Formula, Symmetry, Case, Theory, Remark, Y–O stretching force constant for the 2 nearest O neighbors [eV/Å²], Spring constant for stretching between yttrium and the 3rd to 6th closest oxygen atoms [eV/Å²]
rutile GeO2, "P4_2/mnm, No. 136", "Y substitutional on Ge, charge state -1", DFT-r2SCAN, "rough, as an atom is too loosely held to be harmonic", 10.9, 9.9